Simulation summary

When InTi₃N (Cmcm, No. 63) is calculated with DFT (r2SCAN), the reflectivity at 450 nm is 47 %, the reflectivity at 550 nm is 51 %, the reflectivity at 633 nm is 52 % and the reflectivity at 650 nm is 52 %.
We ran DFT (r2SCAN) on Ta₂Te (C2/m, No. 12) and found that its reflectivity at 450 nm is 47 %, its reflectivity at 550 nm is 49 %, its reflectivity at 633 nm is 52 % and its reflectivity at 650 nm is 53 %.
When ScRuAl (I4mm) is calculated with DFT (r2SCAN), the reflectivity at 450 nm is 44 %, the reflectivity at 550 nm is 49 %, the reflectivity at 633 nm is 48 % and the reflectivity at 650 nm is 48 %.
We ran DFT (r2SCAN) on Y2PtAg (Pmc21) and found that its reflectivity at 450 nm is 43 %, its reflectivity at 550 nm is 47 %, its reflectivity at 633 nm is 54 % and its reflectivity at 650 nm is 55 %.
When Zr3TiN4 (Pm-3m) is calculated with DFT (r2SCAN), the reflectivity at 450 nm is 47 %, the reflectivity at 550 nm is 90 %, the reflectivity at 633 nm is 92 % and the reflectivity at 650 nm is 92 %.
When Sn₂In (I4/mmm, No. 139) is calculated with DFT (r2SCAN), the reflectivity at 450 nm is 87 %, the reflectivity at 550 nm is 87 %, the reflectivity at 633 nm is 86 % and the reflectivity at 650 nm is 85 %.
We ran DFT (r2SCAN) on Al₂Cu₂Ca (I4/mmm, No. 139) and found that its reflectivity at 450 nm is 57 %, its reflectivity at 550 nm is 69 %, its reflectivity at 633 nm is 68 % and its reflectivity at 650 nm is 66 %.
We ran DFT (r2SCAN) on Al₂Cu₃Ni₃ (Pmmm, No. 47) and found that its reflectivity at 450 nm is 53 %, its reflectivity at 550 nm is 55 %, its reflectivity at 633 nm is 61 % and its reflectivity at 650 nm is 63 %.
We ran DFT (r2SCAN) on Pt₄Ru (I4/m, No. 87) and found that its reflectivity at 450 nm is 75 %, its reflectivity at 550 nm is 76 %, its reflectivity at 633 nm is 79 % and its reflectivity at 650 nm is 80 %.
When Nb5Cu (Cmmm) is calculated with DFT (r2SCAN), the reflectivity at 450 nm is 57 %, the reflectivity at 550 nm is 62 %, the reflectivity at 633 nm is 67 % and the reflectivity at 650 nm is 68 %.
We ran DFT (r2SCAN) on Cu₂CaBa (Amm2, No. 38) and found that its reflectivity at 450 nm is 44 %, its reflectivity at 550 nm is 59 %, its reflectivity at 633 nm is 65 % and its reflectivity at 650 nm is 66 %.
When Ni₇Fe₂ (P6̄2m, No. 189) is calculated with DFT (r2SCAN), the reflectivity at 450 nm is 66 %, the reflectivity at 550 nm is 66 %, the reflectivity at 633 nm is 66 % and the reflectivity at 650 nm is 67 %.
When PbPt (P6₃/mmc, No. 194) is calculated with DFT (r2SCAN), the reflectivity at 450 nm is 55 %, the reflectivity at 550 nm is 61 %, the reflectivity at 633 nm is 67 % and the reflectivity at 650 nm is 68 %.
We ran r2SCAN+rVV10 on Sn₂AgSb (R3̄m, No. 166) and found that its reflectivity at 450 nm is 82 %, its reflectivity at 550 nm is 81 %, its reflectivity at 633 nm is 79 % and its reflectivity at 650 nm is 79 %.
We ran DFT (r2SCAN) on BiZn₂Au₁₀ (Fmmm, No. 69) and found that its reflectivity at 450 nm is 56 %, its reflectivity at 550 nm is 59 %, its reflectivity at 633 nm is 63 % and its reflectivity at 650 nm is 65 %.
We ran DFT (r2SCAN) on Sn₄PdRhCa₂ (Amm2, No. 38) and found that its reflectivity at 450 nm is 47 %, its reflectivity at 550 nm is 49 %, its reflectivity at 633 nm is 48 % and its reflectivity at 650 nm is 48 %.